First-principles data

transition-state theory on r²SCAN+rVV10 predicts that Mo(CO)6 adsorbed on a full inhibitor layer of iodoethane (bound by EtI → C2H5* + I*; 1.7 per nm²), less one molecule per cell, on pristine TiN(100) (surface cell area 1.78 nm², p = 10 Pa) (remark: not checked against measurements; its electronic state is in doubt; with estimated vibrations) has a log10(equilibrium coverage) of the molecularly adsorbed species at 250 °C, as a fraction of sites and with reactions neglected of -0.7.
transition-state theory on rev-vdW-DF2//r²SCAN+rVV10 predicts that HfCl4 adsorbed on a full inhibitor layer of (dimethylamino)dimethyl(octyl)silane (bound by SiMe2(nOct)(NMe2) → SiC12H28N* + ½ H2; 1.9 per nm²) on pristine Ru(0001) (surface cell area 1.57 nm², p = 10 Pa) (remark: not checked against measurements; it binds more strongly between the inhibitors; the inhibitors move aside, over an unknown barrier; with estimated vibrations) has a log10(equilibrium coverage) of the molecularly adsorbed species at 250 °C, as a fraction of sites and with reactions neglected of -8.7.
transition-state theory on rev-vdW-DF2//r²SCAN+rVV10 gives MoCl5 adsorbed on a full inhibitor layer of (dimethylamino)trimethylsilane (bound by SiMe3(NMe2) + H* → SiC3H9* + C2H7N; 2.5 per nm²), less one molecule per cell, on α-cristobalite SiO2(101) slab terminated by single silanols at a coverage of 4.9 nm⁻² (surface cell area 1.63 nm², p = 10 Pa) (remark: not checked against measurements; with estimated vibrations) a log10(equilibrium coverage) of the molecularly adsorbed species at 400 °C, as a fraction of sites and with reactions neglected of -8.4.
transition-state theory on r²SCAN+rVV10 predicts that MoO2Cl2 adsorbed on a full inhibitor layer of (dimethylamino)trimethylsilane (bound by SiMe3(NMe2) → SiC5H14N* + ½ H2; 1.9 per nm²) on bare Cu(110) (1.08 nm² cell, gas at 10 Pa) (remark: not checked against measurements; with estimated vibrations) has a log10(equilibrium coverage) of the molecularly adsorbed species at 400 °C, as a fraction of sites and with reactions neglected of -0.6.
transition-state theory on r²SCAN+rVV10 gives HfCl4 adsorbed on a full inhibitor layer of pinacolborane (bound by HBpin → BC6H12O2* + ½ H2; 2.7 per nm²), less one molecule per cell, on pristine W(110) (surface cell area 1.48 nm², p = 10 Pa) (remark: not checked against measurements; the inhibitors move aside, over an unknown barrier; with estimated vibrations) a log10(equilibrium coverage) of the molecularly adsorbed species at 250 °C, as a fraction of sites and with reactions neglected of 0.0.
transition-state theory on optB88-vdW//r²SCAN+rVV10 predicts that (cyclopentadienyl)tris(dimethylamido)hafnium adsorbed on a full inhibitor layer of 1-hexyne (bound by BuCCH + OH* → C6H9* + H2O; 5.0 per nm²), less one molecule per cell, on amorphous HfO2 surface bearing 6.7 OH groups per nm² (surface cell area 1.19 nm², p = 10 Pa) (remark: not checked against measurements; one patch of a glass that a learned potential made; with estimated vibrations) has a log10(equilibrium coverage) of the molecularly adsorbed species at 250 °C, as a fraction of sites and with reactions neglected of -5.1.
transition-state theory on r²SCAN+rVV10 gives H2 adsorbed on amorphous MoO3 with 4.1 OH per nm² (a model of molybdenum's native oxide), carrying the product of O-H* + Ru(dmpd)2 → O-Ru(dmpd)* + Hdmpd (surface cell area 1.46 nm², p = 10 Pa) (remark: not checked against measurements; one patch of a glass that a learned potential made; the precursor's own reaction is doubtful) a log10(equilibrium coverage) of the molecularly adsorbed species at 250 °C, as a fraction of sites and with reactions neglected of -7.9.
transition-state theory on r²SCAN+rVV10 gives bis(cyclopentadienyl)ruthenium adsorbed on pristine Ir(111) (surface cell area 1.02 nm², p = 10 Pa) (remark: crowded by its periodic images; the adsorbed molecule has a nearly broken bond) a log10(equilibrium coverage) of the molecularly adsorbed species at 250 °C, as a fraction of sites and with reactions neglected of 0.0.
transition-state theory on ωB97M-V//r²SCAN+rVV10 predicts that bis(ethylcyclopentadienyl)ruthenium adsorbed on a full inhibitor layer of aniline (bound by aniline + OH* → C6H6N* + H2O; 3.3 per nm²) on hydroxylated h-La2O3(0001) with 10.0 OH nm⁻² (surface cell area 1.20 nm², p = 10 Pa) (remark: not checked against measurements; the slab has a lower form; the surface has many forms, and lower ones may exist; with estimated vibrations) has a log10(equilibrium coverage) of the molecularly adsorbed species at 250 °C, as a fraction of sites and with reactions neglected of -6.4.
transition-state theory on r²SCAN+rVV10 gives H2 adsorbed on amorphous Ta2O5 with 4.7 OH per nm², carrying the product of O-H* + RuCp2 → O-Ru(C5H5)* + CpH (1.27 nm² cell, gas at 10 Pa) (remark: not checked against measurements; a bond of the adsorbed molecule is much longer than in the gas; one patch of a glass that a learned potential made; the reference surface relaxed to a lower form; the slab has a lower form) a log10(equilibrium coverage) of the molecularly adsorbed species at 250 °C, as a fraction of sites and with reactions neglected of -6.2.
transition-state theory on r²SCAN+rVV10 predicts that bis(ethylcyclopentadienyl)ruthenium adsorbed on a full inhibitor layer of 1,2-ethanedithiol (bound by ethanedithiol + NH2* → C2H5S2* + NH3; 3.4 per nm²) on non-crystalline Si3N4 with 4.3 surface NH2 and 4.3 surface NH per square nanometer (surface cell area 1.16 nm², p = 10 Pa) (remark: not checked against measurements; crowded by its periodic images; one patch of a glass that a learned potential made; the reference layer relaxed to a lower form; the slab has a lower form; with estimated vibrations) has a log10(equilibrium coverage) of the molecularly adsorbed species at 250 °C, as a fraction of sites and with reactions neglected of -7.8.
transition-state theory on rev-vdW-DF2//r²SCAN+rVV10 gives bis(ethylcyclopentadienyl)ruthenium adsorbed on a full inhibitor layer of aniline (bound by aniline → C6H6N* + ½ H2; 3.0 per nm²) on bare Rh(111) (0.99 nm² cell, gas at 10 Pa) (remark: not checked against measurements; crowded by its periodic images; its electronic state is in doubt; r2SCAN+rVV10's magnetism here may be an artefact; with estimated vibrations) a log10(equilibrium coverage) of the molecularly adsorbed species at 250 °C, as a fraction of sites and with reactions neglected of -4.9.
transition-state theory on r²SCAN+rVV10 predicts that MoCl5 adsorbed on a full inhibitor layer of 3-hexyne (bound by hexyne → C6H9* + ½ H2; 3.2 per nm²), less one molecule per cell, on clean distorted cubic-phase TaN(100) (surface cell area 1.54 nm², p = 10 Pa) (remark: not checked against measurements; its electronic state is in doubt; the ideal slab's distortion is peculiar to this cell; with estimated vibrations) has a log10(equilibrium coverage) of the molecularly adsorbed species at 400 °C, as a fraction of sites and with reactions neglected of 0.0.
transition-state theory on optB88-vdW//r²SCAN+rVV10 gives bis(cyclopentadienyl)dihydridomolybdenum adsorbed on a full inhibitor layer of acetic acid (bound by AcOH → C2H3O* + O* + ½ H2; 3.9 per nm²) on bare Mo(110) (1.54 nm² cell, gas at 10 Pa) (remark: not checked against measurements; with estimated vibrations) a log10(equilibrium coverage) of the molecularly adsorbed species at 250 °C, as a fraction of sites and with reactions neglected of -4.7.
transition-state theory on r²SCAN+rVV10 predicts that H2O adsorbed on a full inhibitor layer of bis(dimethylamino)dimethylsilane (bound by SiMe2(NMe2)2 → SiC4H12N* + C2H6N*; 1.3 per nm²) on bare C54 TiSi2(001) surface (surface cell area 1.57 nm², p = 10 Pa) (remark: this method missed its lab check on layers' densities and losses; the slab has a lower form) has a log10(equilibrium coverage) of the molecularly adsorbed species at 250 °C, as a fraction of sites and with reactions neglected of -4.4.
transition-state theory on ωB97M-V//r²SCAN+rVV10 predicts that MoO2Cl2 adsorbed on a full inhibitor layer of (dimethylamino)dimethyl(octyl)silane (bound by SiMe2(nOct)(NMe2) + H* → SiC10H23* + C2H7N; 2.7 per nm²) on amorphous Al2O3 surface bearing 7.2 OH groups per nm² (surface cell area 1.11 nm², p = 10 Pa) (remark: not checked against measurements; one patch of a glass that a learned potential made; the slab has a lower form; with estimated vibrations) has a log10(equilibrium coverage) of the molecularly adsorbed species at 400 °C, as a fraction of sites and with reactions neglected of -8.5.
transition-state theory on HSE06-D3(BJ)//r²SCAN+rVV10 predicts that tricarbonyl(trimethylenemethane)ruthenium adsorbed on a full inhibitor layer of 3-hexyne (bound by hexyne + H* → C6H11*; 2.8 per nm²), less one molecule per cell, on Co native oxide surface model: wurtzite CoO(0001), 5.7 OH/nm², all bridging (surface cell area 1.40 nm², p = 10 Pa) (remark: not checked against measurements; with estimated vibrations) has a log10(equilibrium coverage) of the molecularly adsorbed species at 250 °C, as a fraction of sites and with reactions neglected of -8.0.